DFT results

* In_Mo in free-standing monolayer 2H-MoTe2: rev-vdW-DF2 (remark: not checked against measurements) formation energy when neutral (from solid In and bcc Mo) 3.19 eV
* adsorbate-free rutile-type TiO2(110), ligand transfer O* + SO2Cl2 → O-SO2Cl* + Cl*, which hands Cl to a top Ti atom (originally bonded to 5 O), cell area 1.15 nm²: RPBE//r²SCAN+rVV10 (remark: not checked against measurements; a higher saddle may lie on the way; sensitive to the slab's thickness; the barrier may be largely the molecule's release from another site) E(TS) − E(adsorbed state) 1.59 eV, transition-state energy vs. reactants at infinite separation 1.85 eV, energy barrier for the back reaction 2.60 eV, effective barrier, defined as the largest rise from any state to a later state 1.85 eV
* perovskite SrTiO3 with 1 Ba for Sr in 4 formula units, (001) film at -3% biaxial strain, space group Cmm2, pseudocubic axes a ≤ b: PBEsol (remark: not checked against measurements; for one orientation of the dopants) cell length a 3.800 Å, lattice parameter b 3.800 Å, c lattice parameter 4.076 Å, V_cell/Z 58.86 Å3, average cation–anion–cation bond angle between linked octahedra 169.6 degrees
* polar o-ZrO2 with 6.25% of the cations replaced by Ce, (111)-oriented film, ε = -3% (biaxial), one Zr30Ce2O64 special quasirandom structure, monodomain, x1 along the long cell axis, x3 along P referenced to fluorite: r²SCAN+rVV10 (remark: not checked against measurements) out-of-plane d33,f of a substrate-clamped film -6.50 pm/V